{"compound": "Al in place of one W atom 3.1 Å below the Si-terminated tetragonal WSi2(112) surface", "method": "rev-vdW-DF2", "Al z-coordinate relative to the top atoms of the clean slab (positive towards vacuum) [Å]": -3.17, "shift of Al from its lattice site [Å]": 0.04, "Al–Si NN distance [Å]": 2.60, "Al–W NN distance [Å]": 3.14, "Bader net atomic charge Q(Al) [e]": 1.63, "maximum relaxation distance of any host atom [Å]": 0.22}